Simulation summary

crystal, system, functional, remark, "energy of adsorption, negative when adsorption is favorable [eV]"
"SiH₂I₂/α-quartz SiO₂(0001), geminal silanol density 9.7 nm⁻²", "adsorbed without dissociation, 0.70/nm²", ωB97M-V//r2SCAN+rVV10, the same calculation in r2SCAN+rVV10 missed its lab check, -0.50
C₂H₆ on fluorinated m-HfO₂(001) (7.6 bridging F/nm²), "adsorbed without dissociation, 0.95/nm²", rev-vdW-DF2//r2SCAN+rVV10, "not checked against measurements; one of several forms of this termination; the surface is metastable, as it has a lower form", -0.29